First-principles data

O at the Σ5 symmetric tilt grain boundary on the (210) plane with [001] tilt axis in fcc Al, one solute per 0.89 nm² of boundary area; r2SCAN (remark: not checked against measurements); ΔEFS, interstitial solute from bulk Al to the cleaved surface, solute not relocated after cleavage (negative if bound) -0.51 eV